[r²SCAN] La₂In₃Ge₃ [Cm, No. 8], spin polarisation off: volumetric mass density = 6.76 g/cm³, atomisation energy per atom = 3.84 eV per atom, total DOS at the Fermi energy = 0.383 per eV per atom